{"compound": "Zr2Ta2AlC3", "space_group": "P3m1", "system": "neutral Ta-on-Zr antisite (site 2 of 4), 48-atom cell, from the pure elements", "method": "HSE06", "remark": "doubtful: it includes the strain energy of another functional's geometry", "ΔEf [eV]": 0.17}
{"compound": "Ba2CaBiO6", "space_group": "R-3", "system": "neutral O vacancy, 30-atom cell, from the pure elements", "method": "HSE06", "remark": "doubtful: it includes the strain energy of another functional's geometry", "ΔEf [eV]": -2.41}
{"compound": "LaK2O6I", "space_group": "Fm-3m, No. 225", "system": "neutral I interstitial, 40-atom cell, chemical potentials of the pure elements", "method": "LDA", "remark": "doubtful: it includes the strain energy of another functional's geometry", "ΔEf [eV]": 4.28}
{"compound": "InPdPtY", "space_group": "P-3m1, No. 164", "system": "neutral Pt vacancy, 32-atom cell, chemical potentials of the pure elements", "method": "rev-vdW-DF2", "remark": "doubtful: it includes the strain energy of another functional's geometry", "ΔEf [eV]": 1.87}
{"compound": "Ga2InAu2", "space_group": "P63/mmc, No. 194", "system": "neutral Ga-on-In antisite defect, 30-atom cell, chemical potentials of the pure elements", "method": "PBEsol", "ΔEf [eV]": 0.11}
{"compound": "Hf3Zr2S8Te2", "space_group": "P-3m1", "system": "neutral S vacancy (site 1 of 4), 45-atom cell, from the pure elements", "method": "optB88-vdW", "remark": "doubtful: it includes the strain energy of another functional's geometry", "ΔEf [eV]": 3.98}
{"compound": "SnCuZr", "space_group": "P31m, No. 157", "system": "neutral Zr-on-Sn antisite defect (6-fold site), 27-atom cell, chemical potentials of the pure elements", "method": "HSE06", "remark": "doubtful: it includes the strain energy of another functional's geometry", "ΔEf [eV]": 2.44}
{"compound": "FeOBr", "space_group": "P2/c, No. 13", "system": "neutral O vacancy, 24-atom cell, chemical potentials of the pure elements", "method": "rVV10", "ΔEf [eV]": 2.84}
{"compound": "Pt3Ca2Sb", "space_group": "R-3m, No. 166", "system": "neutral Ca-on-Sb antisite defect, 24-atom cell, chemical potentials of the pure elements", "method": "r2SCAN", "ΔEf [eV]": 1.35}
{"compound": "NiTiC", "space_group": "P-62m, No. 189", "system": "neutral Ti-on-Ni antisite defect, 27-atom cell, chemical potentials of the pure elements", "method": "r2SCAN", "ΔEf [eV]": 0.65}
{"compound": "In2GaAsSb2", "space_group": "I-4m2", "system": "neutral Sb vacancy, 30-atom cell, from the pure elements", "method": "r2SCAN+SOC", "remark": "doubtful: it includes the strain energy of another functional's geometry", "ΔEf [eV]": 2.60}
{"compound": "Sr3CaFe4O12", "space_group": "P4/mmm", "system": "neutral O vacancy (site 2 of 3), 40-atom cell, from the pure elements", "method": "r2SCAN", "ΔEf [eV]": 1.77}
{"compound": "PbThRb2S4", "space_group": "P2/m, No. 10", "system": "neutral Th vacancy, 32-atom cell, chemical potentials of the pure elements", "method": "PET-OMat-S (machine-learned potential)", "ΔEf [eV]": 9.44}
{"compound": "AlZnPd4Zr2", "space_group": "P-3m1, No. 164", "system": "neutral Zn vacancy, 72-atom cell, chemical potentials of the pure elements", "method": "HSE06", "remark": "doubtful: it includes the strain energy of another functional's geometry", "ΔEf [eV]": 1.53}
{"compound": "Y5Ga2Sn", "space_group": "Fmmm", "system": "neutral Sn vacancy, 32-atom cell, from the pure elements", "method": "r2SCAN", "ΔEf [eV]": 4.03}
{"compound": "Bi9La2Ca", "space_group": "P4/mmm, No. 123", "system": "neutral B interstitial defect, 24-atom cell, chemical potentials of the pure elements", "method": "BEEF-vdW", "remark": "doubtful: it includes the strain energy of another functional's geometry", "ΔEf [eV]": 2.52}
{"compound": "NbTa4VC6", "space_group": "P3m1, No. 156", "system": "neutral Ta vacancy (site 1 of 4), 48-atom cell, chemical potentials of the pure elements", "method": "LDA", "remark": "doubtful: it includes the strain energy of another functional's geometry", "ΔEf [eV]": 5.47}
{"compound": "ZnRh2Hf", "space_group": "P4/mmm, No. 123", "system": "neutral C interstitial defect, 32-atom cell, chemical potentials of the pure elements", "method": "r2SCAN", "ΔEf [eV]": 3.13}
{"compound": "Ca2VMnO7", "space_group": "Cm", "system": "neutral O vacancy (site 3 of 5), 33-atom cell, from the pure elements", "method": "r2SCAN+rVV10", "remark": "doubtful: it includes the strain energy of another functional's geometry", "ΔEf [eV]": 2.34}
{"compound": "Bi3Te2Se", "space_group": "P-3m1, No. 164", "system": "neutral Te vacancy (site 2 of 2), 36-atom cell, chemical potentials of the pure elements", "method": "LDA", "remark": "doubtful: it includes the strain energy of another functional's geometry", "ΔEf [eV]": 1.78}
{"compound": "Cu2Ag3La2", "space_group": "C2/m, No. 12", "system": "neutral N interstitial defect, 28-atom cell, chemical potentials of the pure elements", "method": "vdW-DF-C09", "remark": "doubtful: it includes the strain energy of another functional's geometry", "ΔEf [eV]": -1.90}
{"compound": "Cu2Pt3Ba", "space_group": "P6/mmm, No. 191", "system": "neutral Cu vacancy, 36-atom cell, chemical potentials of the pure elements", "method": "PBEsol", "ΔEf [eV]": 1.02}
{"compound": "AlCuAuMn", "space_group": "F-43m, No. 216", "system": "neutral Al vacancy, 32-atom cell, chemical potentials of the pure elements", "method": "r2SCAN", "ΔEf [eV]": 1.89}
{"compound": "HgCd4S2Se3", "space_group": "P1, No. 1", "system": "neutral Se-on-S antisite defect (next to 4 Cd), 30-atom cell, chemical potentials of the pure elements", "method": "HSE06", "ΔEf [eV]": 0.04}